Calculated properties

SrIrPdGa2 [P4/nmm], 193Ir Mössbauer spectrum
functional: DFT (r2SCAN)
quadrupole splitting (QS) at the Ir site: -1.55 mm/s
electric field gradient (EFG) Vzz at iridium nuclei: -10.1 ×10²¹ V/m²
EFG asymmetry parameter η at the Ir site: 0.00

ScAgAu4 [C2/m]
functional: DFT (r2SCAN)
EFG asymmetry parameter η at the Ag site: 0.81

Al4Ga3CuSr2 [No. 115]
functional: DFT (r2SCAN)
C12: 35.1 GPa
C44: 19.7 GPa

Au2Pt7La3 [No. 166], Au-197 Moessbauer spectrometry
functional: DFT (r2SCAN)
quadrupole splitting (QS) at the Au site: -2.84 mm/s
electric field gradient (EFG) Vzz at gold nuclei: -26.8 ×10²¹ V/m²
EFG asymmetry parameter η at the Au site: 0.00

Nb6LuCl18 [No. 148]
functional: r²SCAN+rVV10
energy above hull (E_hull): 0.0 meV atom⁻¹
energy of cohesion: 4.54 eV per atom

MoEuO4 [No. 88]
functional: r²SCAN+U
Curie temp.: 5.4 K
T_MFA: 6.7 K
Curie–Weiss temperature: 6.7 K
bandwidth of the spin-wave dispersion: 0.75 meV
spin-wave stiffness: 2.3 meV Å²
exchange stiffness A: 0.08 pJ/m

Sn6IrY2 [No. 65], Ir-193 Moessbauer spectrometry
functional: DFT (r2SCAN)
quadrupole splitting (QS) at the Ir site: -0.62 mm/s
electric field gradient (EFG) Vzz at iridium nuclei: -3.97 ×10²¹ V/m²
EFG asymmetry parameter η at the Ir site: 0.28

Bi2SiO5 [Cmc21], Sn on Bi's site, in the growth that favours it most
functional: r²SCAN with HSE06 band edges
remark: further charges may be stable
formation energy at the VBM for charge state +1: -0.29 eV

Bi2Sn2O7(110) on top of ScPtSb(110)
functional: r²SCAN+rVV10 with HSE06 band edges
remark: this method missed its lab check
CBO (Bi2Sn2O7 relative to ScPtSb): -0.64 eV

HgRb2Cl2F2 [No. 139]
functional: r²SCAN+rVV10
electric field gradient (EFG) Vzz at mercury nuclei: -16.2 ×10²¹ V/m²
EFG asymmetry parameter η at the Hg site: 0.00

Y3Al5O12(110)/cubic CdS(110) junction
functional: r²SCAN+rVV10
interface separation energy: 1.11 J m-2
interfacial dipole shift: -0.98 eV

Zn2SnO4(101) [spinel (111)]/Sc2O2S(0001) junction
functional: r²SCAN+rVV10
interface separation energy: 1.14 J m-2
interfacial dipole shift: -0.26 eV

Fe2Sr3O5Cl2 [No. 139]
functional: r²SCAN + SOC
iron orbital moment m_orb for S ∥ c: 0.018 μB
orbital magnetic moment of iron with spins along [1 −1 0]: 0.018 μB

NiBaN3 [No. 12]
functional: HSE06 + SOC
intrinsic conductivity normalised by the scattering time τ along the axis of highest σ at 900 K: 0.00056 ×10¹⁸ per Ω m s
undoped σ/τ along the second-best conducting axis at 900 K: 0.00037 ×10¹⁸ per Ω m s
electrical conductivity divided by relaxation time (undoped, third-best conducting axis, 900 K): 0.00028 ×10¹⁸ per Ω m s

Au2Pd2Sr3Si4 [No. 71], Au-197 Moessbauer spectrometry
functional: DFT (r2SCAN)
quadrupole splitting (QS) at the Au site: 4.38 mm/s
electric field gradient (EFG) Vzz at gold nuclei: 40.9 ×10²¹ V/m²
EFG asymmetry parameter η at the Au site: 0.23

CrNbGe [No. 189]
functional: DFT (r2SCAN)
Curie–Weiss temperature: 436 K